First-principles data

[PBEsol] Au2HPSe4 (P1, #1): formation energy from the elements = 0.03 eV/atom
[MACE-MPA-0 (machine-learned potential)] pyrochlore Pb2Ta2O7 (Fd-3m): formation energy from the elements = -2.43 eV/atom
[r²SCAN+D3(BJ)] Hf2TiS5Se (P3m1, #156): formation energy from the elements = -1.71 eV/atom
[rev-vdW-DF2] Bi3SbSe2Te4 (Pm, #6): formation energy from the elements = -0.27 eV/atom